ωB97M-V//ωB97X-D3(BJ) gives gaseous S(NEt2)2 (name: bis(diethylamido)sulfur) a N 2p character of the orbital vacated on vertical ionization of 70 %, a C 2p character of the orbital vacated on vertical ionization of 11 %, a H 1s character of the orbital vacated on vertical ionization of 8 %, a S 3p character of the orbital vacated on vertical ionization of 5 % and a hole-orbital RMS radius (vertical ionisation) of 1.8 angstrom.